Relaxed structures from a DFT study of the reaction Ir(CO)* → Ir* + CO* on Al/Ir-terminated IrAl(110) precovered with 6.8 Al(CH3) per nm²

They can include metastable forms and reference structures, such as a clean host or a free molecule. Learned potentials proposed many of the starting structures, and made any amorphous part.

A slab (Al39C7H21Ir32), relaxed in rev-vdW-DF2 with the first 32 atoms held:
99
Lattice="10.4141 0 0 -3.4714 9.8185 0 0 0 27.5" pbc="T T F"
Ir 0.868 1.227 6
Al 3.471 1.227 6
Ir 6.075 1.227 6
Al 8.678 1.227 6
Al 0 3.682 6
Ir 2.603 3.682 6
Al 5.207 3.682 6
Ir 7.81 3.682 6
Ir -0.868 6.136 6
Al 1.736 6.136 6
Ir 4.339 6.136 6
Al 6.943 6.136 6
Al -1.736 8.591 6
Ir 0.868 8.591 6
Al 3.471 8.591 6
Ir 6.075 8.591 6
Al 0 0 8.126
Ir 2.603 0 8.126
Al 5.207 0 8.126
Ir 7.81 0 8.126
Ir -0.868 2.455 8.126
Al 1.736 2.455 8.126
Ir 4.339 2.455 8.126
Al 6.943 2.455 8.126
Al -1.736 4.909 8.126
Ir 0.868 4.909 8.126
Al 3.471 4.909 8.126
Ir 6.075 4.909 8.126
Ir -2.603 7.364 8.126
Al 0 7.364 8.126
Ir 2.603 7.364 8.126
Al 5.207 7.364 8.126
Al 3.47 1.229 10.236
Al 0.002 3.687 10.237
Al 5.209 3.681 10.239
Al 1.738 6.133 10.224
Al 6.941 6.138 10.235
Al -1.737 8.593 10.239
Al 3.467 8.587 10.236
Ir 0.865 1.225 10.28
Ir 6.075 1.226 10.278
Al 8.679 1.227 10.252
Ir 2.635 3.671 10.258
Ir 7.812 3.683 10.278
Ir 4.36 6.11 10.257
Ir -0.892 6.159 10.256
Ir 0.838 8.607 10.256
Ir 6.076 8.596 10.279
Al 1.723 2.484 12.346
Ir 0.842 4.876 12.334
Ir 2.624 7.396 12.331
Al 5.172 7.366 12.344
Al 6.966 2.439 12.351
Al -1.733 4.924 12.379
Al 0.084 7.303 12.393
Al -3.463 9.812 12.385
Al 1.721 9.812 12.375
Ir 7.812 0.002 12.511
Ir 9.543 2.45 12.509
Ir 4.338 2.467 12.477
Ir 6.065 4.911 12.475
Al 3.401 4.959 12.463
Ir -2.596 7.366 12.48
Ir -0.866 9.814 12.483
Al 8.761 1.165 14.439
Al 3.3 1.355 14.398
Al 5.402 3.55 14.398
Al 0.068 3.881 14.365
Al 6.756 6.269 14.394
Al -1.538 8.452 14.407
Al 3.285 8.463 14.364
C 2.938 1.659 16.315
C 5.901 3.218 16.281
C -0.005 4.195 16.308
C 6.325 6.553 16.3
C -1.151 8.166 16.319
C 2.912 8.423 16.298
C 9.068 0.978 16.377
H 5.949 2.136 16.484
H 2.902 2.737 16.536
H 6.89 3.647 16.505
H 5.339 6.129 16.548
H -1.099 7.088 16.536
H 6.301 7.629 16.533
H 2.075 7.73 16.48
H -0.26 0.953 16.571
H 1.974 1.219 16.614
H -1.042 4.379 16.639
H 0.589 5.09 16.556
H -0.183 8.61 16.594
H 2.629 9.414 16.692
H 8.63 0.06 16.79
H 8.663 1.829 16.945
H 0.379 3.354 16.904
H 3.769 8.069 16.892
H 3.711 1.217 16.963
H 5.187 3.651 16.999
H 7.061 6.092 16.977
H -1.915 8.599 16.983
